Relaxed structures from a DFT study of MoF6 adsorbed on Mo(321) precovered with 16.2 B per nm²

They can include metastable forms and reference structures, such as a clean host or a free molecule. Learned potentials proposed many of the starting structures, and made any amorphous part.

A slab (B18F6Mo67, net moment 1.5 μB), relaxed in rev-vdW-DF2 with the first 30 atoms held:
91
Lattice="9.9571 0 0 -1.9914 11.1768 0 0 0 27.5" pbc="T T F"
Mo 0 0 6
Mo 7.966 1.863 6
Mo 5.974 3.726 6
Mo 3.983 5.588 6
Mo 1.991 7.451 6
Mo 0 9.314 6
Mo 2.987 0.532 6.841
Mo 0.996 2.395 6.841
Mo 8.961 4.258 6.841
Mo 6.97 6.121 6.841
Mo 4.978 7.983 6.841
Mo 2.987 9.846 6.841
Mo 5.974 1.065 7.683
Mo 3.983 2.927 7.683
Mo 1.991 4.79 7.683
Mo 0 6.653 7.683
Mo 7.966 8.516 7.683
Mo 5.974 10.379 7.683
Mo 8.961 1.597 8.525
Mo 6.97 3.46 8.525
Mo 4.978 5.322 8.525
Mo 2.987 7.185 8.525
Mo 0.996 9.048 8.525
Mo -0.996 10.911 8.525
Mo 3.983 0.266 9.366
Mo 1.991 2.129 9.366
Mo 0 3.992 9.366
Mo 7.966 5.854 9.366
Mo 5.974 7.717 9.366
Mo 3.983 9.58 9.366
Mo 6.961 0.813 10.189
Mo 4.988 2.665 10.191
Mo 2.992 4.502 10.17
Mo 0.998 6.366 10.194
Mo -0.973 8.249 10.201
Mo 6.988 10.132 10.211
Mo 4.028 6.934 10.978
Mo 0.002 1.325 11.063
Mo 7.963 3.172 11.087
Mo 6.012 5.05 11.057
Mo 2.025 8.78 11.073
Mo 0.012 10.623 11.106
Mo 2.988 1.828 11.857
Mo -0.985 5.53 11.911
Mo 7.068 7.482 11.859
Mo 5.003 9.361 11.872
Mo 2.977 11.171 11.915
Mo 1.024 3.652 12.052
Mo 2.054 6.035 12.604
Mo 7.943 0.459 12.747
Mo 3.989 4.28 12.688
Mo 5.894 2.382 12.772
Mo 0.088 7.834 12.761
Mo 8.06 9.758 12.785
Mo 5.053 6.816 13.393
Mo 0.726 1.124 13.634
Mo 8.616 3.009 13.607
Mo 2.99 8.441 13.581
Mo 6.779 4.957 13.659
Mo 0.937 10.398 13.725
Mo 7.917 7.252 14.346
Mo 5.831 9.148 14.338
Mo 3.559 1.826 14.392
B 0.756 3.191 14.37
Mo -0.026 5.264 14.381
Mo 3.655 11.03 14.369
B 3.351 6.379 14.654
B 8.819 1.203 14.842
B 7.183 1.563 14.807
B 5.074 3.608 14.837
B 4.605 5.225 14.789
B 1.683 6.853 14.761
B -0.46 8.869 14.848
B 7.325 10.8 14.837
B 6.758 3.176 14.897
Mo 2.552 4.251 14.936
B 1.207 8.527 14.857
B 5.572 2.008 15.149
B -0.922 10.516 15.126
B 0.09 7.306 15.15
B 5.703 11.175 15.174
B 2.144 0.565 15.313
B 7.885 9.272 15.251
B 1.63 2.211 15.581
F -0.377 4.814 16.523
F 1.028 2.273 16.922
F 2.232 4.625 17.03
Mo 0.625 4.058 18.095
F 8.998 3.217 18.529
F 0.48 5.681 18.989
F 1.758 3.373 19.403

A slab (B18F6Mo67, net moment 1.7 μB), relaxed in rev-vdW-DF2 with the first 30 atoms held:
91
Lattice="9.9571 0 0 -1.9914 11.1768 0 0 0 27.5" pbc="T T F"
Mo 0 0 6
Mo 7.966 1.863 6
Mo 5.974 3.726 6
Mo 3.983 5.588 6
Mo 1.991 7.451 6
Mo 0 9.314 6
Mo 2.987 0.532 6.841
Mo 0.996 2.395 6.841
Mo 8.961 4.258 6.841
Mo 6.97 6.121 6.841
Mo 4.978 7.983 6.841
Mo 2.987 9.846 6.841
Mo 5.974 1.065 7.683
Mo 3.983 2.927 7.683
Mo 1.991 4.79 7.683
Mo 0 6.653 7.683
Mo 7.966 8.516 7.683
Mo 5.974 10.379 7.683
Mo 8.961 1.597 8.525
Mo 6.97 3.46 8.525
Mo 4.978 5.322 8.525
Mo 2.987 7.185 8.525
Mo 0.996 9.048 8.525
Mo -0.996 10.911 8.525
Mo 3.983 0.266 9.366
Mo 1.991 2.129 9.366
Mo 0 3.992 9.366
Mo 7.966 5.854 9.366
Mo 5.974 7.717 9.366
Mo 3.983 9.58 9.366
Mo 6.96 0.807 10.191
Mo 4.987 2.659 10.194
Mo 2.979 4.509 10.182
Mo 1.002 6.366 10.187
Mo -0.973 8.245 10.204
Mo 6.984 10.128 10.219
Mo 6.004 5.05 11.048
Mo 4.023 6.922 10.999
Mo 0.011 1.336 11.068
Mo 7.96 3.179 11.073
Mo 2.024 8.78 11.087
Mo 0.013 10.63 11.095
Mo 2.991 1.831 11.848
Mo 8.965 5.55 11.916
Mo 7.046 7.474 11.85
Mo 4.998 9.34 11.878
Mo 2.984 11.155 11.925
Mo 1.016 3.664 12.021
Mo 2.007 6.076 12.642
Mo 7.96 0.459 12.724
Mo 3.96 4.255 12.695
Mo 0.03 7.897 12.706
Mo 5.927 2.368 12.768
Mo 8.06 9.767 12.756
Mo 5.044 6.803 13.41
Mo 0.788 1.119 13.617
Mo 8.65 2.998 13.604
Mo 6.781 4.931 13.618
Mo 2.992 8.419 13.626
Mo 0.954 10.345 13.767
Mo 3.666 1.716 14.327
Mo -0.019 5.306 14.302
Mo 5.956 9.114 14.307
Mo 7.964 7.204 14.404
Mo 3.744 10.976 14.361
B 0.656 3.195 14.561
B 8.886 1.182 14.819
B 7.247 1.54 14.807
B 5.1 3.557 14.807
B 4.619 5.179 14.787
B 3.395 6.366 14.767
B 7.41 10.764 14.841
B 6.798 3.159 14.881
Mo 2.537 4.269 14.854
B 1.717 6.748 14.882
B 1.203 8.431 14.89
B -0.453 8.796 14.892
B 5.643 1.973 15.15
B -0.858 10.495 15.144
B 5.791 11.147 15.157
B 1.831 2.238 15.335
B 2.151 0.594 15.383
B 0.158 7.223 15.586
B 7.958 9.282 15.63
F 7.427 6.59 16.476
F 0.018 7.075 17.046
F 7.728 9.106 17.069
Mo 8.111 7.261 18.197
F 8.398 5.579 18.942
F 6.427 7.386 18.985
F -0.799 8.399 19.197

A slab (B18F6Mo67, net moment 1.5 μB), relaxed in rev-vdW-DF2 with the first 30 atoms held:
91
Lattice="9.9571 0 0 -1.9914 11.1768 0 0 0 27.5" pbc="T T F"
Mo 0 0 6
Mo 7.966 1.863 6
Mo 5.974 3.726 6
Mo 3.983 5.588 6
Mo 1.991 7.451 6
Mo 0 9.314 6
Mo 2.987 0.532 6.841
Mo 0.996 2.395 6.841
Mo 8.961 4.258 6.841
Mo 6.97 6.121 6.841
Mo 4.978 7.983 6.841
Mo 2.987 9.846 6.841
Mo 5.974 1.065 7.683
Mo 3.983 2.927 7.683
Mo 1.991 4.79 7.683
Mo 0 6.653 7.683
Mo 7.966 8.516 7.683
Mo 5.974 10.379 7.683
Mo 8.961 1.597 8.525
Mo 6.97 3.46 8.525
Mo 4.978 5.322 8.525
Mo 2.987 7.185 8.525
Mo 0.996 9.048 8.525
Mo -0.996 10.911 8.525
Mo 3.983 0.266 9.366
Mo 1.991 2.129 9.366
Mo 0 3.992 9.366
Mo 7.966 5.854 9.366
Mo 5.974 7.717 9.366
Mo 3.983 9.58 9.366
Mo 6.963 0.805 10.19
Mo 4.987 2.659 10.188
Mo 2.982 4.507 10.174
Mo 0.995 6.373 10.187
Mo -0.974 8.246 10.202
Mo 6.982 10.131 10.221
Mo 6.007 5.05 11.044
Mo 4.023 6.926 10.983
Mo 0.006 1.329 11.071
Mo 7.957 3.173 11.068
Mo 2.022 8.776 11.086
Mo 0.011 10.618 11.105
Mo 2.986 1.828 11.846
Mo 8.962 5.552 11.915
Mo 7.054 7.499 11.868
Mo 5.003 9.345 11.885
Mo 2.985 11.158 11.917
Mo 1.007 3.658 12.008
Mo 2.031 6.045 12.621
Mo 7.964 0.439 12.747
Mo 3.964 4.246 12.678
Mo 5.924 2.37 12.759
Mo 0.055 7.876 12.755
Mo 8.075 9.759 12.774
Mo 5.036 6.798 13.372
Mo 0.775 1.129 13.621
Mo 8.64 2.996 13.596
Mo 6.78 4.942 13.616
Mo 2.989 8.428 13.589
Mo 0.962 10.392 13.771
Mo 3.651 1.742 14.329
Mo -0.026 5.276 14.29
Mo 7.909 7.222 14.429
Mo 5.899 9.106 14.425
Mo 3.727 10.998 14.351
B 0.636 3.182 14.582
B 3.37 6.369 14.715
B 8.875 1.196 14.827
B 7.237 1.557 14.811
B 5.094 3.575 14.794
B 4.6 5.192 14.761
B 1.707 6.794 14.842
B 7.379 10.764 14.836
B 6.788 3.172 14.873
Mo 2.512 4.277 14.854
B 1.212 8.491 14.872
B -0.463 8.848 14.887
B 5.63 1.99 15.141
B -0.881 10.519 15.128
B 7.763 0 15.164
B 0.102 7.267 15.169
B 2.143 0.607 15.386
B 1.821 2.245 15.35
B 7.956 9.308 15.647
F 7.22 6.622 16.415
F 5.293 8.317 16.36
F 7.797 9.116 17.1
Mo 6.401 7.655 17.905
F 5.175 6.319 18.358
F 5.676 9.043 18.885
F 7.688 6.98 19.063

A slab (B18F6Mo67, net moment 1 μB), relaxed in rev-vdW-DF2 with the first 30 atoms held:
91
Lattice="9.9571 0 0 -1.9914 11.1768 0 0 0 27.5" pbc="T T F"
Mo 0 0 6
Mo 7.966 1.863 6
Mo 5.974 3.726 6
Mo 3.983 5.588 6
Mo 1.991 7.451 6
Mo 0 9.314 6
Mo 2.987 0.532 6.841
Mo 0.996 2.395 6.841
Mo 8.961 4.258 6.841
Mo 6.97 6.121 6.841
Mo 4.978 7.983 6.841
Mo 2.987 9.846 6.841
Mo 5.974 1.065 7.683
Mo 3.983 2.927 7.683
Mo 1.991 4.79 7.683
Mo 0 6.653 7.683
Mo 7.966 8.516 7.683
Mo 5.974 10.379 7.683
Mo 8.961 1.597 8.525
Mo 6.97 3.46 8.525
Mo 4.978 5.322 8.525
Mo 2.987 7.185 8.525
Mo 0.996 9.048 8.525
Mo -0.996 10.911 8.525
Mo 3.983 0.266 9.366
Mo 1.991 2.129 9.366
Mo 0 3.992 9.366
Mo 7.966 5.854 9.366
Mo 5.974 7.717 9.366
Mo 3.983 9.58 9.366
Mo 6.959 0.811 10.185
Mo 4.983 2.667 10.192
Mo 2.986 4.504 10.172
Mo 0.997 6.366 10.192
Mo -0.971 8.249 10.204
Mo 6.991 10.131 10.212
Mo 4.03 6.933 10.984
Mo 0.001 1.327 11.055
Mo 7.951 3.178 11.066
Mo 6.004 5.052 11.063
Mo 2.026 8.776 11.078
Mo 0.018 10.617 11.109
Mo 2.984 1.839 11.842
Mo -0.987 5.535 11.912
Mo 7.066 7.482 11.862
Mo 5.003 9.357 11.871
Mo 2.976 11.168 11.92
Mo 1.006 3.662 12.044
Mo 2.044 6.027 12.608
Mo 7.947 0.462 12.73
Mo 3.964 4.283 12.703
Mo 5.908 2.38 12.762
Mo 0.087 7.833 12.771
Mo 8.068 9.759 12.783
Mo 5.052 6.819 13.408
Mo 0.766 1.12 13.596
Mo 8.626 3.002 13.578
Mo 2.992 8.44 13.584
Mo 6.775 4.956 13.652
Mo 0.955 10.411 13.757
Mo 3.63 1.781 14.333
Mo 7.919 7.26 14.347
Mo 5.854 9.153 14.337
Mo -0.036 5.261 14.412
Mo 3.7 11.013 14.363
B 0.665 3.164 14.496
B 3.349 6.345 14.648
B 8.854 1.217 14.825
B 7.216 1.562 14.794
B 5.104 3.59 14.816
B 4.594 5.191 14.781
B 1.683 6.837 14.772
B 7.36 10.814 14.826
B 6.789 3.175 14.882
B 1.221 8.519 14.874
B -0.444 8.873 14.859
Mo 2.471 4.265 14.994
B 5.616 2.002 15.148
B -0.9 10.528 15.145
B 7.736 0.007 15.169
B 0.093 7.307 15.158
B 1.787 2.219 15.34
B 7.904 9.285 15.255
B 2.14 0.597 15.371
F -0.524 4.882 16.53
F 2.324 4.626 17.055
F 0.515 2.924 17.882
F 0.836 6.568 17.96
Mo 0.609 4.746 18.2
F 9.022 4.874 19.221
F 1.665 4.607 19.722

A slab (B18F6Mo67, net moment 1.7 μB), relaxed in rev-vdW-DF2 with the first 30 atoms held:
91
Lattice="9.9571 0 0 -1.9914 11.1768 0 0 0 27.5" pbc="T T F"
Mo 0 0 6
Mo 7.966 1.863 6
Mo 5.974 3.726 6
Mo 3.983 5.588 6
Mo 1.991 7.451 6
Mo 0 9.314 6
Mo 2.987 0.532 6.841
Mo 0.996 2.395 6.841
Mo 8.961 4.258 6.841
Mo 6.97 6.121 6.841
Mo 4.978 7.983 6.841
Mo 2.987 9.846 6.841
Mo 5.974 1.065 7.683
Mo 3.983 2.927 7.683
Mo 1.991 4.79 7.683
Mo 0 6.653 7.683
Mo 7.966 8.516 7.683
Mo 5.974 10.379 7.683
Mo 8.961 1.597 8.525
Mo 6.97 3.46 8.525
Mo 4.978 5.322 8.525
Mo 2.987 7.185 8.525
Mo 0.996 9.048 8.525
Mo -0.996 10.911 8.525
Mo 3.983 0.266 9.366
Mo 1.991 2.129 9.366
Mo 0 3.992 9.366
Mo 7.966 5.854 9.366
Mo 5.974 7.717 9.366
Mo 3.983 9.58 9.366
Mo 6.967 0.804 10.192
Mo 4.992 2.663 10.19
Mo 2.985 4.51 10.17
Mo 0.998 6.367 10.2
Mo -0.974 8.247 10.207
Mo 6.989 10.126 10.209
Mo 6.012 5.069 11.039
Mo 4.028 6.927 10.997
Mo -0.003 1.327 11.065
Mo 7.964 3.193 11.065
Mo 2.023 8.775 11.087
Mo 0.008 10.61 11.113
Mo 2.966 1.824 11.83
Mo -0.986 5.541 11.915
Mo 7.055 7.476 11.87
Mo 5.006 9.355 11.878
Mo 2.958 11.164 11.904
Mo 1.004 3.679 12.057
Mo 2.043 6.051 12.633
Mo 7.918 0.485 12.721
Mo 5.906 2.381 12.707
Mo 3.975 4.245 12.671
Mo 0.063 7.843 12.776
Mo 8.04 9.781 12.798
Mo 5.061 6.807 13.426
Mo 0.753 1.136 13.608
Mo 8.627 2.951 13.583
Mo 6.788 4.865 13.625
Mo 2.979 8.423 13.612
Mo 0.937 10.389 13.768
Mo 3.662 1.735 14.296
Mo 5.841 9.183 14.346
Mo 3.733 11.026 14.318
B 0.691 3.182 14.444
Mo -0.063 5.259 14.387
Mo 7.897 7.259 14.352
B 3.371 6.391 14.748
B 7.248 1.604 14.802
B 5.094 3.571 14.771
Mo 2.536 4.284 14.823
B 4.61 5.193 14.775
B 1.688 6.792 14.848
B 7.355 10.859 14.825
B 1.194 8.495 14.882
B -0.464 8.864 14.875
B 5.637 2.001 15.102
B 7.74 0.036 15.181
B 0.072 7.283 15.173
B -0.911 10.542 15.151
B 8.916 1.325 15.288
B 1.831 2.257 15.306
B 6.825 3.262 15.273
B 7.886 9.302 15.25
B 2.137 0.622 15.366
F 9.344 1.769 16.613
F 7.092 3.712 16.648
F -0.473 4.66 16.558
Mo 8.815 3.453 17.939
F 7.725 2.144 18.653
F 0.471 3.259 18.832
F 8.298 4.899 19.007
